HSE06+D3(BJ)//r2SCAN+rVV10 run on isolated P atom adsorbed on the basal plane of single-layer 1T-PtSe2 (remark: not checked against measurements; the adatom is metastable, as it's lower once it enters or rearranges the surface) finished: adatom binding energy relative to the free atom (negative = bound) = -2.034 eV
optB86b-vdW on r2SCAN geometries run on Ni3Si [Pm-3m], Na on Si's site (remark: not checked against measurements) finished: Na impurity formation energy, referenced to bulk Na and bulk Si = 3.90 eV
r2SCAN with HSE06 band edges run on Aurivillius-phase SrBi2Ta2O9 [Cmc21], Ce on Sr's site (remark: not checked against measurements) finished: zero-phonon transition energy for hole capture by the q = +1 defect = 2.13 eV, lattice reorganization energy λ (h⁺ capture, initial q = +1) = 0.80 eV, mean phonon energy Eph for capture of a hole by the +1 charge state = 58 meV, Huang–Rhys factor (lower bound) for hole capture in the +1 charge state = 13.6, classical barrier for nonradiative hole capture in charge state +1 = 0.56 eV, emission FWHM at 300 K for hole capture in charge state +1 = 0.56 eV
CCSD(T)//ωB97X-D3(BJ) run on the gas-phase protolysis RhF6 + PH3 → Rh(PH2)F5 + HF (remark: the same calculation in ωB97M-V missed its lab check on transition metals' reaction enthalpies; a species has a lower, rearranged form; a species is a high-lying quartet, not what would really form) finished: reaction enthalpy ΔHr (298 K) = -196.7 kJ mol⁻¹